Calculated properties

PBE0-D3(BJ) on r2SCAN+rVV10 geometries gives one Kr atom in amorphous SnO2 (at one cell's lowest site, centred 2.28 Å from the nearest atom of the undisturbed glass, closest contact Kr to O 2.65 Å) (remark: not checked against measurements; a learned potential made the glass) a solution energy (from the free gas, negative if bound) of 1.60 eV.
PBEsol on r2SCAN geometries predicts that a Ca-on-Si substitution (Ca_Si) in TiSi2 in Fddd (remark: not checked against measurements) has a solution energy (against bulk Ca and bulk Si) of 3.21 eV.
PBEsol on r2SCAN geometries gives Bi on C's site in Ti3SiC2 in P63/mmc (remark: not checked against measurements) a solution energy (against bulk Bi and diamond) of 8.28 eV.
PBEsol on r2SCAN geometries gives a Fe-on-Ru substitution (Fe_Ru) in TiRu in Pm-3m (remark: not checked against measurements) a solution energy (against bulk Fe and bulk Ru) of 0.67 eV.
PBEsol on rescaled r2SCAN geometries gives C trapped at a vacancy of Si in Mo3Si in Pm-3n (C next to 6 Mo, including the vacancy's formation, C taken from CH4 with release of H2, removed Si referred to the pure element) (remark: not checked against measurements) a solution energy (without zero-point energy) of 6.01 eV and a solution energy (with zero-point energy from r2SCAN) of 5.40 eV.
PBEsol on rescaled r2SCAN geometries gives an interstitial O atom (O_i) in MoN in Pnma (lowest-energy site, O kicks out N and occupies its site, O coordinated by 6 Mo and 4 N, host N displaced off-lattice, O referenced to H2O with H2 as by-product) (remark: not checked against measurements; the defect's cell may have distorted, which slightly raises its energy; the lowest interstitial has a host atom off its site, which may take a high barrier to reach; in the undisturbed crystal it would dissolve less, bind to vacancies much more strongly and perhaps move faster) a solution energy (without zero-point energy) of 3.88 eV and a solution energy (with zero-point energy from r2SCAN) of 3.65 eV.
PBEsol on r2SCAN geometries gives Ta interstitial in a-Al2O3 (q = +3 e, Fermi level in mid-gap, arithmetic mean over the global-minimum sites of the cells) (remark: not checked against measurements; a learned potential made the glass) a solution energy (against bulk Ta) of 1.23 eV and a solution energy (against a free Ta atom) of -7.70 eV.
PBEsol on r2SCAN geometries gives interstitial Mn in Ta4N5 in I4/m (remark: not checked against measurements) a solution energy (against bulk Mn) of 1.70 eV.
r2SCAN gives an extra Co atom in borophosphosilicate glass with three B and two P to 14 Si (charge +1, Fermi level at mid-gap, mean over cells' lowest sites) (remark: not checked against measurements; the glass is a bond-switching model) a solution energy (against bulk Co) of 1.71 eV and a solution energy (against a free Co atom) of -2.92 eV.
r2SCAN predicts that V on Si's site in TaSi2 in P6222 (remark: not checked against measurements) has a solution energy (against bulk V and bulk Si) of 1.29 eV.
RPBE on r2SCAN geometries predicts that an extra Re atom in amorphous Ru72B28 (relaxed from the largest voids, mean over sites) (remark: not checked against measurements; a learned potential made the glass) has a solution energy (against bulk Re) of 0.89 eV and a solution energy at the easiest hop's saddle (against bulk Re) of 2.60 eV.
DD-PBE0 on r2SCAN geometries predicts that Rh interstitial in a-In2O3 (q = +3 e, Fermi level in mid-gap, arithmetic mean over the global-minimum sites of the cells) (remark: not checked against measurements; a learned potential made the glass; charge or spin leaves the guest in some cells; an electronic state is unsure) has a solution energy (against a free Rh atom) of -7.05 eV.
PBEsol on r2SCAN geometries gives an extra W atom in amorphous Cu50Zr50 (relaxed from the largest voids, mean over sites) (remark: not checked against measurements; a learned potential made the glass) a solution energy (against bulk W) of 1.19 eV.
RPBE on r2SCAN geometries predicts that an Ag-on-Al substitution (Ag_Al) in AlRh in Pm-3m (remark: not checked against measurements) has a solution energy (against bulk Ag and bulk Al) of 2.22 eV.
optB86b-vdW on r2SCAN geometries gives a Re-on-Al substitution (Re_Al) in Al2Pt in Fm-3m (chemical potentials bounded by the elemental phases or spontaneous vacancy formation, competing compounds not considered) (remark: not checked against measurements) a solution energy (Pt-rich, Re from bulk Re) of 1.54 eV and a solution energy (Al-rich, Re from bulk Re) of 2.86 eV.
PBEsol on r2SCAN geometries gives an Y-on-Ir substitution (Y_Ir) in IrO2 in P42/mnm (remark: not checked against measurements) a solution energy (against bulk Y and bulk Ir) of -5.54 eV.
r2SCAN+rVV10 on rescaled r2SCAN geometries gives Br trapped at a vacancy of N in Ti2N in P42/mnm (Br coordination: 6 Ti, incl. E_f(V_N) vs. elemental N, Br source: Br2 gas) (remark: not checked against measurements) a solution energy (without zero-point energy) of 6.52 eV and a solution energy (with zero-point energy from r2SCAN) of 6.57 eV.
RPBE on r2SCAN geometries predicts that an Os-on-Si substitution (Os_Si) in RhSi in Pnma (remark: not checked against measurements) has a solution energy (against bulk Os and bulk Si) of 4.19 eV.
RPBE on rescaled r2SCAN geometries gives an interstitial F atom (F_i) in MoSi2 in I4/mmm (energetically most favorable site, gaseous F2 as the F reservoir) (remark: not checked against measurements) a solution energy (without zero-point energy) of 2.76 eV and a solution energy (with zero-point energy from r2SCAN) of 2.80 eV.
rev-vdW-DF2 on r2SCAN+rVV10 geometries gives one N2 molecule in Si40O70 model of amorphous SiOₓ with x = 1.75 (lowest-energy site in one cell, centered 3.23 Å from the nearest atom of the pristine glass, shortest contact N–O 3.11 Å) (remark: not checked against measurements; the glass is a bond-switching model) a solution energy (from the free gas, negative if bound) of -0.26 eV.
RPBE on r2SCAN geometries gives a Li-on-Ir substitution (Li_Ir) in IrSi in Pnma (chemical potentials bounded by the elemental phases or spontaneous vacancy formation, competing compounds not considered) (remark: not checked against measurements) a solution energy (Ir-rich, Li from bulk Li) of 0.42 eV and a solution energy (Si-rich, Li from bulk Li) of -0.90 eV.
r2SCAN predicts that Pb interstitial in a-Si3N4 (net charge 0, mean of per-cell minimum-energy sites) (remark: not checked against measurements; a learned potential made the glass; the guest binds to a flaw of the glass in some cells) has a solution energy (against bulk Pb) of 1.49 eV and a solution energy (against a free Pb atom) of -1.32 eV.
r2SCAN+rVV10 on rescaled r2SCAN geometries gives P trapped at a vacancy of Ni in Ni3Si in Pm-3m (P coordinated by 11 Ni and 1 Si, one Si displaced from its site onto the Ni sublattice, vacancy formation energy included, P referenced to P2 gas and removed Ni to elemental Ni) (remark: not checked against measurements) a solution energy (without zero-point energy) of -0.74 eV and a solution energy (with zero-point energy from r2SCAN) of -0.73 eV.
RPBE on r2SCAN geometries predicts that B interstitial in a-Ru50Zr50 (starting positions at the largest voids, after relaxation, mean over sites) (remark: not checked against measurements; a learned potential made the glass) has a solution energy (against bulk B) of -0.71 eV and a solution energy at the easiest hop's saddle (against bulk B) of -0.03 eV.
PBE0-D3(BJ) on r2SCAN+rVV10 geometries gives one Kr atom in ZrSiO4 in non-crystalline form (lowest-energy site in one cell, centered 1.82 Å from the nearest atom of the pristine glass, shortest contact Kr–O 2.80 Å) (remark: not checked against measurements; a learned potential made the glass; bonds of the glass change) a solution energy (from the free gas, negative if bound) of 0.53 eV.
PBEsol on r2SCAN geometries predicts that an extra Ga atom in amorphous HfO2 (charge 0, mean over cells' lowest sites) (remark: not checked against measurements; a learned potential made the glass; charge or spin leaves the guest in some cells; the glass settled further in some cells; this method may prefer other sites) has a solution energy (against bulk Ga) of 1.94 eV and a solution energy (against a free Ga atom) of -1.13 eV.
RPBE on r2SCAN geometries gives Ca on Nb's site in NbN in P-6m2 (remark: not checked against measurements; a structure wasn't relaxed in its final electronic state) a solution energy (against bulk Ca and bulk Nb) of 2.59 eV.
RPBE on rescaled r2SCAN geometries gives I trapped at a vacancy of Al in AlIr in Pm-3m (I coordinated by 8 Ir and 6 Al, vacancy formation energy included, I from HI releasing H2, removed Al referenced to elemental Al) (remark: not checked against measurements; the real crystal is probably full of vacancies, unlike this ideal one) a solution energy (without zero-point energy) of 7.76 eV and a solution energy (with zero-point energy from r2SCAN) of 7.78 eV.
PBEsol on r2SCAN geometries predicts that an interstitial Be atom (Be_i) in TiN in Fm-3m (remark: not checked against measurements) has a solution energy (against bulk Be) of 3.76 eV.
PBEsol on r2SCAN geometries predicts that a substitutional Mg atom (Mg_Zr) in Zr in P63/mmc (remark: not checked against measurements) has a solution energy (against bulk Mg) of 0.12 eV.
PBEsol on r2SCAN geometries predicts that a Mn-on-B substitution (Mn_B) in TiB2 in P6/mmm (chemical potentials bounded by the elemental phases or spontaneous vacancy formation, competing compounds not considered) (remark: not checked against measurements; may not be converged with the cell's size) has a solution energy (Ti-rich, Mn from bulk Mn) of 4.36 eV and a solution energy (B-rich, Mn from bulk Mn) of 6.05 eV.
RPBE on r2SCAN geometries predicts that an interstitial Pt atom (Pt_i) in Ta5N6 in P63/mcm (remark: not checked against measurements) has a solution energy (against bulk Pt) of 5.30 eV.